DFT results

At the r2SCAN+rVV10 level, a-Al-Si-Y-O (cation ratio Al:Si:Y = 43:34:23) (remark: a learned potential made the glass; this method failed its lab check; its conductivities tend to be low) shows an Allen-Feldman thermal conductivity at 300 K of 0.937 W/m-K and a thermal diffusivity α at 300 K of 0.431 mm²/s.
According to r2SCAN+rVV10, a-SiC₀.₁₅₉N₀.₄₂₉ (ρ = 2.537 g/cm³) (remark: a learned potential made the glass; this method failed its lab check; its conductivities tend to be low) has an Allen-Feldman thermal conductivity at 300 K of 0.863 W/m-K and a thermal diffusivity α at 300 K of 0.468 mm²/s.
According to r2SCAN+rVV10, amorphous Hf77Al15Zr8 oxide (remark: a learned potential made the glass; this method failed its lab check; its conductivities tend to be low) has an Allen-Feldman thermal conductivity at 300 K of 0.860 W/m-K and a thermal diffusivity α at 300 K of 0.336 mm²/s.
According to r2SCAN+rVV10, amorphous antimony-tellurium (29 at.% Sb and 71 at.% Te) (remark: a learned potential made the glass; this method failed its lab check; its conductivities tend to be low) has an Allen-Feldman thermal conductivity at 300 K of 0.156 W/m-K and a thermal diffusivity α at 300 K of 0.137 mm²/s.
At the r2SCAN+rVV10 level, amorphous Sb22As18Se60 (remark: a learned potential made the glass; this method failed its lab check; its conductivities tend to be low) shows an Allen-Feldman thermal conductivity at 300 K of 0.159 W/m-K and a thermal diffusivity α at 300 K of 0.119 mm²/s.
According to r2SCAN+rVV10, amorphous Hf77Al12Ti11 oxide (remark: a learned potential made the glass; this method failed its lab check; its conductivities tend to be low) has an Allen-Feldman thermal conductivity at 300 K of 0.851 W/m-K and a thermal diffusivity α at 300 K of 0.333 mm²/s.
According to r2SCAN+rVV10, amorphous La/Ta/Si-doped Nb₂O₅ (8 cation % La, 8 cation % Ta and 6 cation % Si) (remark: a learned potential made the glass; this method failed its lab check; its conductivities tend to be low) has an Allen-Feldman thermal conductivity at 300 K of 0.706 W/m-K and a thermal diffusivity α at 300 K of 0.343 mm²/s.
At the r2SCAN+rVV10 level, a-Ta-La-Al-O (cation ratio Ta:La:Al = 60:24:16) (remark: a learned potential made the glass; this method failed its lab check; its conductivities tend to be low) shows an Allen-Feldman thermal conductivity at 300 K of 0.700 W/m-K and a thermal diffusivity α at 300 K of 0.311 mm²/s.
According to r2SCAN+rVV10, a-SnAs₅SbTe₃ (remark: a learned potential made the glass; this method failed its lab check; its conductivities tend to be low) has an Allen-Feldman thermal conductivity at 300 K of 0.155 W/m-K and a thermal diffusivity α at 300 K of 0.116 mm²/s.
According to r2SCAN+rVV10, amorphous germanium-selenium-sulfur (48 at.% Ge, 15 at.% Se and 37 at.% S) (remark: a learned potential made the glass; this method failed its lab check; its conductivities tend to be low) has an Allen-Feldman thermal conductivity at 300 K of 0.231 W/m-K and a thermal diffusivity α at 300 K of 0.150 mm²/s.
At the r2SCAN+rVV10 level, amorphous germanium-tellurium-selenium (40 at.% Ge, 22 at.% Te and 38 at.% Se) (remark: a learned potential made the glass; this method failed its lab check; its conductivities tend to be low) shows an Allen-Feldman thermal conductivity at 300 K of 0.155 W/m-K and a thermal diffusivity α at 300 K of 0.117 mm²/s.
According to r2SCAN+rVV10, amorphous germanium-antimony-selenium (13 at.% Ge, 57 at.% Sb and 30 at.% Se) (remark: a learned potential made the glass; this method failed its lab check; its conductivities tend to be low) has an Allen-Feldman thermal conductivity at 300 K of 0.163 W/m-K and a thermal diffusivity α at 300 K of 0.122 mm²/s.
At the r2SCAN+rVV10 level, amorphous Si-doped Al₂O₃ (16 cation % Si) (remark: a learned potential made the glass; this method failed its lab check; its conductivities tend to be low) shows an Allen-Feldman thermal conductivity at 300 K of 1.36 W/m-K and a thermal diffusivity α at 300 K of 0.584 mm²/s.
According to r2SCAN+rVV10, amorphous In66Sn20Mg14 oxide (remark: a learned potential made the glass; this method failed its lab check; its conductivities tend to be low) has an Allen-Feldman thermal conductivity at 300 K of 0.799 W/m-K and a thermal diffusivity α at 300 K of 0.317 mm²/s.
At the r2SCAN+rVV10 level, amorphous germanium-tellurium-sulfur (9 at.% Ge, 71 at.% Te and 20 at.% S) (remark: a learned potential made the glass; the alloy has partly unmixed; this method failed its lab check; its conductivities tend to be low) shows an Allen-Feldman thermal conductivity at 300 K of 0.140 W/m-K and a thermal diffusivity α at 300 K of 0.119 mm²/s.
According to r2SCAN+rVV10, a-Si-Sr-Al-Zr-O (cation ratio Si:Sr:Al:Zr = 28:26:23:23) (remark: a learned potential made the glass; this method failed its lab check; its conductivities tend to be low) has an Allen-Feldman thermal conductivity at 300 K of 0.701 W/m-K and a thermal diffusivity α at 300 K of 0.340 mm²/s.